LaScOS2 [P21/m, monoclinic]
functional: HSE06
calculated band gap: 2.77 eV

NaPbFe2O6 [Pc]
functional: r2SCAN
density: 6.90 g/cm³
cohesive energy: 4.41 eV/atom
states at Fermi level: 0.107 per eV per atom

CaLa4ON4 [Imm2, orthorhombic]
functional: HSE06
magnetic moment: 0.00 μB/atom

sodium fluoroborate [P-4, tetragonal]
functional: r2SCAN
electronic permittivity by r2SCAN: 1.74

RbNi(SeH)Se [Fmm2, orthorhombic]
functional: r2SCAN+rVV10
volume: 21.6 Å³/atom

LaMn6GeO12 [P-1, triclinic]
functional: r2SCAN
remark: the magnetic order is undecided
largest atomic moment: 3.85 μB
magnetisation: 0.06 T
lead of parallel spins over the best other order: -4 meV per magnetic atom

Ba2UTiO6 [Immm, orthorhombic]
functional: r2SCAN+U
remark: the magnetic order is undecided
largest atomic moment: 0.94 μB
magnetisation: 0.16 T
lead of parallel spins over the best other order: 1 meV per magnetic atom

BaCu2O3 [Cmmm]
functional: r2SCAN
density: 5.79 g/cm³
energy above competing phases: 11 meV/atom
cohesive energy: 4.55 eV/atom

Sr5CaPb3 [P4/nmm, tetragonal]
functional: r2SCAN
magnetic moment: 0.00 μB/atom

CaCd2MnTe4 [Pmn21, orthorhombic]
functional: r2SCAN+rVV10
calculated least direct gap: 1.75 eV

C11b NbSi2 [I4/mmm]
functional: PBE
density: 5.56 g/cm³
energy above competing phases: 104 meV/atom
cohesive energy: 5.82 eV/atom
states at Fermi level: 0.31 per eV per atom
lab value: NbSi2 (hexagonal, P6222): density = 5.6 g/cm³

bismuth tetratitanate [C2/m, monoclinic]
functional: r2SCAN
calculated band gap: 2.50 eV
lab value: Bi2Ti4O11 (monoclinic, C2/c): optical gap = 3.24 eV (powder, UV-Vis diffuse reflectance)

Zr2WNiSi2 [P-62m, hexagonal]
functional: r2SCAN
volume: 16.0 Å³/atom

IrOF2 [C2/c, monoclinic]
functional: a test of r2SCAN's magnetic order (no splitting calculated)
mean altermagnetic splitting in HSE06: 0.000 eV

Rb2Ba2Te3 [I213, cubic]
functional: r2SCAN
electronic permittivity: 4.97

Fe3CrO6 [Cm]
functional: r2SCAN+U
largest atomic moment: 3.91 μB
magnetisation: 0.32 T
lead of parallel spins over the best other order: -194 meV per magnetic atom

RbCuMnF6 [P-1, triclinic]
functional: r2SCAN
spin polarisation of a current along its best direction: 0.0 %
largest altermagnetic splitting: 0.00 eV
mean altermagnetic splitting: 0.000 eV

beta-thorium(IV) chloride
functional: HSE06
calculated band gap: 5.32 eV

ScRh2B2 [Fddd]
functional: r2SCAN
energy above competing phases: 136 meV/atom
states at Fermi level: 0.44 per eV per atom

BaBe2As2 [I4/mmm, tetragonal]
functional: PBE
calculated least direct gap: 0.25 eV

lithium tetrabromopalladate(II) [I4/m, tetragonal]
functional: r2SCAN
formation energy: -1.14 eV/atom

TbAuSn [P63mc, hexagonal], compare: structure
functional: LDA
remark: 4f levels left out
calculated band gap in LDA: 0.00 eV

Na2CuP4O12 [C2/c, monoclinic]
functional: r2SCAN
calculated least direct gap: 1.88 eV

rhenium pentafluoride [I4/m, tetragonal]
functional: r2SCAN+rVV10
density: 6.02 g/cm³
energy above competing phases: -4 meV/atom
cohesive energy: 4.37 eV/atom

Rb3BiBr6 [R3, rhombohedral]
functional: r2SCAN+rVV10
magnetic moment: 0.00 μB/atom

CaRhSn2 [Cmcm, orthorhombic]
functional: PBE
density: 6.93 g/cm³
energy above competing phases: -83 meV/atom
cohesive energy: 4.14 eV/atom
states at Fermi level: 0.42 per eV per atom

gamma-lithium beryllium silicate
functional: derived from r2SCAN and from AFQMC on cohesion (with the RPA's size correction)
cohesive energy by AFQMC per volume: 0.633 eV/Å³

arsenic(III) sulfide [P31m, trigonal]
functional: vdW-DF-cx
calculated band gap: 1.41 eV
lab value: As2S3 (amorphous): optical gap = 2.32 eV (298 K, Tauc gap)

Cs2BiCl6 [Fm-3m, cubic]
functional: r2SCAN+rVV10
density: 4.09 g/cm³
energy above competing phases: 10 meV/atom
cohesive energy: 3.01 eV/atom
states at Fermi level: 0.48 per eV per atom

CeRe2SiC [Cmcm, orthorhombic]
functional: r2SCAN
formation energy: -0.51 eV/atom

PtSe2Br6 [P-1]
functional: r2SCAN+rVV10
lattice energy: 243.5 kJ/mol

PbCdIn2Te4 [P4/mmm, tetragonal]
functional: r2SCAN+rVV10
volume: 30.3 Å³/atom